First-principles data

* Ga2AlN3 [C2221]: r2SCAN formation energy from the elements -1.0 eV per atom
* ScAlSn [No. 139]: PET-OMat-S (machine-learned potential) lowest optical-branch frequency at the BZ center (negative for an imaginary mode) 73.90 cm-1
* Ta2TiAlN2 [P4/nmm]: r2SCAN formation energy from the elements -0.8 eV per atom
* lanthanum indate [No. 194], under 16 GPa: HSE06 calculated minimum vertical band gap 4.514 eV